Simulation summary

1. carbon substituted for silicon near the interface of SiO$_2$ with the (11$\bar{2}$0) face of 4H-SiC, z = 0.6 Å into a-SiO$_2$ (z = 0 at interface 2), bonding neighbors: 1 C, 3 O: hybrid DFT (HSE06) (remark: one site in one model; involves a charge that breaks a bond of the interface's own; its depth differs with its charge; this method missed its lab check) position of the -1/-2 charge transition level relative to the valence-band maximum of 4H-SiC 2.81 eV, E$_C$ − ε(-1/-2) of 4H-SiC 0.33 eV, ε(-1/-2) − E$_{VBM}$, a-SiO$_2$ 4.93 eV, CTL (-1/-2) depth below the a-SiO$_2$ CBM 2.54 eV